Simulation summary

[rev-vdW-DF2] Zr(N(CH3)2)Cp adsorbed on Al-terminated D023-ZrAl3(110): d_min(Zr–Al), adsorbate Zr to surface Al = 2.85 angstrom, d_min(N–Al), adsorbate N to surface Al = 1.97 angstrom, d(Zr–N) in the adsorbate = 2.30 angstrom, d(C–N) in the adsorbate = 1.47 angstrom, r_max(Zr–C), adsorbate-internal bonds = 2.56 angstrom, maximum C–C bond distance in the adsorbate = 1.43 angstrom